First-principles data

Formula & Symmetry & Method & Result \\
\hline
Pd3Bi2S2 & I213 & r²SCAN & volume 21.1 Å³/atom \\
K2ZnS2 & Ibam & r²SCAN+rVV10 & shear modulus 13 GPa; Young's modulus 35 GPa \\